Calculated properties

formula  system  theory  remark  result
elementary step N$_{2}$* → 2N* on the Co(0001) surface  -  harmonic transition-state theory on r2SCAN+rVV10//rev-vdW-DF2  the same calculation in rev-vdW-DF2 missed its lab check on barriers  log10 k$_{fwd}$ (s⁻¹) at 200 °C -8.3; log10 k$_{fwd}$ (s⁻¹) at 300 °C -4.7; log10 k$_{fwd}$ (s⁻¹) at 400 °C -2.3; log10 of the reverse rate constant in s⁻¹ at 300 °C, per site at unit coverages -1.0; log10 of the reactive sticking coefficient at 300 °C -15.2
reaction Mo(CH2CHCH2)Cp(CO)2* → Mo(CH2CCH2)Cp(CO)2* + H* on Mo(321)  -  harmonic transition-state theory on rev-vdW-DF2  this method missed its lab check on barriers; the barrier may be too low, as DFT didn't follow the whole path; the barrier may be far too high, as the path may not begin at the reactant's lowest pose  log10 k$_{fwd}$ (s⁻¹) at 200 °C 4.5; log10 k$_{fwd}$ (s⁻¹) at 300 °C 6.1; log10 k$_{fwd}$ (s⁻¹) at 400 °C 7.1; log10 of the reverse rate constant in s⁻¹ at 300 °C, per site at unit coverages 1.4; log10 of the reactive sticking coefficient at 300 °C 0.0
*CHCHCHCHCHO + *O → *CHCHCHCCHO + *OH on Ir(111)  -  harmonic transition-state theory on optB88-vdW//rev-vdW-DF2  the same calculation in rev-vdW-DF2 missed its lab check on barriers  log10 of the forward rate constant in s⁻¹ at 200 °C, per site at unit coverages 2.0; log10 of the forward rate constant in s⁻¹ at 300 °C, per site at unit coverages 4.0; log10 of the forward rate constant in s⁻¹ at 400 °C, per site at unit coverages 5.5; log10 of the reverse rate constant in s⁻¹ at 300 °C, per site at unit coverages 3.7
elementary step CHC* + * → C2* + H* on Ru(0001)  -  harmonic transition-state theory on rev-vdW-DF2  this method missed its lab check on barriers  log10 k$_{fwd}$ (s⁻¹) at 200 °C 0.7; log10 k$_{fwd}$ (s⁻¹) at 300 °C 2.9; log10 k$_{fwd}$ (s⁻¹) at 400 °C 4.5; log10 of the reverse rate constant in s⁻¹ at 300 °C, per site at unit coverages 6.3
reaction RhCp(CO)2* → RhCp(CO)* + CO* on Rh(111) precovered with 3.8 NH per nm²  1.57 nm² cell  harmonic transition-state theory on optB88-vdW//rev-vdW-DF2  the same calculation in rev-vdW-DF2 missed its lab check on clean surfaces' barriers; may be too fast, as any rise to the separated fragments isn't counted  log10 k$_{fwd}$ (s⁻¹) at 200 °C 9.7; log10 k$_{fwd}$ (s⁻¹) at 300 °C 10.2; log10 k$_{fwd}$ (s⁻¹) at 400 °C 10.6; log10 of the reactive uptake coefficient at 300 °C, excluding site blocking by the layer 0.0
Ti(NH)Br$_{3}$ + H → Ti(NH)Br$_{2}$ + HBr reaction with all species adsorbed on N/Ti-terminated TiN(100)  -  harmonic transition-state theory on rev-vdW-DF2  this method missed its lab check on barriers; freeing the products takes more than this barrier; a reactant or product has no intact minimum  log10 of the forward rate constant in s⁻¹ at 200 °C, per site at unit coverages -5.2; log10 of the forward rate constant in s⁻¹ at 300 °C, per site at unit coverages -1.8; log10 of the forward rate constant in s⁻¹ at 400 °C, per site at unit coverages 0.5
reaction SiH4* → SiH3* + H* on Si-terminated tetragonal MoSi2(112) precovered with 4.0 N(CH3)2 per nm²  1.24 nm² cell  harmonic transition-state theory on optB88-vdW//rev-vdW-DF2  the same calculation in rev-vdW-DF2 missed its lab check on clean surfaces' barriers; the saddle has no imaginary mode on a rigid slab  log10 k$_{fwd}$ (s⁻¹) at 200 °C -0.1; log10 k$_{fwd}$ (s⁻¹) at 300 °C 1.7; log10 k$_{fwd}$ (s⁻¹) at 400 °C 3.0; log10 of the reactive uptake coefficient at 300 °C, excluding site blocking by the layer -9.5
the reaction SiHI2* → SiHI* + I* on Si-terminated NiSi2(111)  -  harmonic transition-state theory on rev-vdW-DF2  this method missed its lab check on barriers  log10 k$_{fwd}$ (s⁻¹) at 200 °C 7.1; log10 k$_{fwd}$ (s⁻¹) at 300 °C 8.0; log10 k$_{fwd}$ (s⁻¹) at 400 °C 8.7; log10 of the reverse rate constant in s⁻¹ at 300 °C, per site at unit coverages 7.0
reaction Al(iPr-amd)(C2H5)2* → Al(C2H5)2* + iPr-amd* on Al-terminated θ-CuAl2(001)  iPr-amd: N,N'-diisopropylacetamidinate  harmonic transition-state theory on optB88-vdW//rev-vdW-DF2  the same calculation in rev-vdW-DF2 missed its lab check on barriers; the saddle has no imaginary mode on a rigid slab; DFT didn't follow the whole path  log10 k$_{fwd}$ (s⁻¹) at 200 °C 3.6; log10 k$_{fwd}$ (s⁻¹) at 300 °C 5.1; log10 k$_{fwd}$ (s⁻¹) at 400 °C 6.1; log10 of the reverse rate constant in s⁻¹ at 300 °C, per site at unit coverages 1.7; log10 of the reactive sticking coefficient at 300 °C -7.0
the reaction CNH2* → CNH* + H* on Si-terminated PtSi(011) (axes b < a < c)  -  harmonic transition-state theory on optB88-vdW//rev-vdW-DF2  the same calculation in rev-vdW-DF2 missed its lab check on barriers; the surface itself rearranges  log10 k$_{fwd}$ (s⁻¹) at 200 °C 4.8; log10 k$_{fwd}$ (s⁻¹) at 300 °C 6.3; log10 k$_{fwd}$ (s⁻¹) at 400 °C 7.4